{"formula": "polar o-phase (Pca21) ZrO2 (001) film with 3 layers of metal ions and vacuum on both sides", "case": "polar c axis, F⁻ adsorption on the positive face and F-for-O substitution on the negative face, 1 of each per 27 Å² surface cell", "xc": "r²SCAN+rVV10", "remark": "not checked against measurements", "mean bond length of O bound to 4 cations (at the polarization's positive face) [Å]": 2.23, "mean Bader charge of O bound to 4 cations (at the polarization's positive face) [e]": -1.35}
{"formula": "free-standing (111) slab of monoclinic (P21/c) HfO2 with 5 cation layers", "case": "HF adsorbed on both faces, 4 per 49 Å² on each", "xc": "r²SCAN+rVV10", "remark": "not checked against measurements", "mean bond length of O bound to 4 cations (at the surface) [Å]": 2.18, "mean Bader charge of O bound to 4 cations (at the surface) [e]": -1.34, "mean bond length of OH bound to 2 cations (at the surface) [Å]": 2.12, "mean Bader charge of OH bound to 2 cations (at the surface) [e]": -0.64, "mean bond length of OH bound to 3 cations (at the surface) [Å]": 2.25, "mean Bader charge of OH bound to 3 cations (at the surface) [e]": -0.67}